DFT results

Crystal & Case & Functional & Remark & Result \\
\hline
reaction Rh(hfac)(CO)2* → Rh(CO)2* + hfac* on Rh(211) precovered with 5.6 O per nm² & 1.78 nm² cell, hfac: hexafluoroacetylacetonate & RPBE//rev-vdW-DF2 & DFT didn't follow the whole path; the reactant is unbound in this method, so this means little & activation barrier relative to the adsorbed reactant 1.12 eV \\
gallium zinc oxide (amorphous, 5 Ga per 1 Zn) & Ga atom (neighbours O at 1.88, 1.95, 2.03 and 2.11 Å; H at 1.55 Å; nearest metal Ga at 3.03 Å; 1.55 Å from the defect) at interstitial H (charge -1; as H on metal; nearest metals Ga at 1.6 Å, Ga at 2.7 Å, Ga at 3.2 Å, Ga at 3.2 Å and Zn at 3.4 Å) & DFT-r2SCAN & such values missed their lab check; a learned potential made the glass; usually not the lowest form at this charge; includes a lasting rearrangement of the glass & ⁷¹Ga NMR quadrupolar coupling parameter C_Q -21.9 MHz; asymmetry parameter of the nuclear quadrupole interaction 0.70 \\
indium gallium oxide (amorphous, 1 In per 1 Ga) & O atom (of a hydroxyl; neighbours Ga at 1.94 Å (which has 5 O), In at 2.32 Å (6 O), In at 2.59 Å (5 O); H at 0.970 Å; 0.97 Å from the defect) at interstitial H (charge -1; as a hydroxyl; nearest metals Ga at 2.3 Å, Ga at 2.6 Å, In at 2.6 Å, In at 2.9 Å and Ga at 3.1 Å) & LAK on r2SCAN geometries & such values missed their lab check; a learned potential made the glass; metals trap two of the electrons, and in HSE06 such forms are almost never as stable as charge +1; includes a lasting rearrangement of the glass & nuclear quadrupole coupling constant C_Q of ¹⁷O -6.52 MHz; asymmetry parameter of the nuclear quadrupole interaction 0.21 \\
gallium zinc oxide (amorphous, 1 Ga per 2 Zn) & Ga atom (bonded to 4 O; 3.65 Å from the defect) at interstitial H (charge +1; as a hydroxyl; nearest metals Zn at 2.3 Å, Zn at 2.4 Å, Ga at 2.5 Å, Zn at 2.5 Å and Zn at 2.5 Å) & DFT-r2SCAN & such values missed their lab check; a learned potential made the glass & ⁷¹Ga NMR quadrupolar coupling parameter C_Q -20.2 MHz; asymmetry parameter of the nuclear quadrupole interaction 0.60 \\
the reaction SiCl3CH3* → CH3* + SiCl3* on Si-terminated Mo5Si3(110) & - & RPBE//rev-vdW-DF2 & a lower path, on which other bonds change too, may exist; only an estimate, as no saddle converged & apparent activation energy relative to the gas-phase reactant 2.06 eV \\
indium gallium oxide (amorphous, 2 In per 1 Ga) & O atom (bonded to 2 In and 1 Ga; 2.98 Å from the defect) at an O vacancy holding two H (charge 0; as two H on metals; the missing O was bonded to 4 In; nearest metals In at 2.2 Å, In at 2.2 Å, In at 2.3 Å, In at 2.4 Å and Ga at 3.7 Å) & DFT-r2SCAN & such values missed their lab check; a learned potential made the glass; the sign means little, as η is near 1 & nuclear quadrupole coupling constant C_Q of ¹⁷O 4.30 MHz; asymmetry parameter of the nuclear quadrupole interaction 0.92 \\
Si vacancy close to the SiO$_2$/strained Si$_{0.75}$Ge$_{0.25}$(110) interface (in-plane lattice constant of Si) & 6.7 Å into the Si0.75Ge0.25 from interface 1, at a site bonded to 2 Ge + 2 Si & DFT-HSE06 & one site in one model; one charge is only metastable; this method missed its lab check & optical (vertical) defect level for charge +1 → 0, referenced to the valence band edge of Si$_{0.75}$Ge$_{0.25}$ 0.12 eV; E(q = 0, geometry of q = +1) − E(q = 0, relaxed geometry) 0.42 eV; ΔQ between the relaxed geometries of charge states +1 and 0 12.4 amu^½ Å \\
RhF$_6$(ads) → RhF$_5$(ads) + F(ads) on Si-terminated RhSi(011), MnP structure with axes b < a < c, at an I precoverage of 7.6 nm⁻² & 1.58 nm² cell & RPBE//rev-vdW-DF2 & the layer rearranges into a higher form than its reference, and a lower one may exist; any barrier to entering the layer is left out & apparent activation energy relative to the gas-phase reactant -2.37 eV \\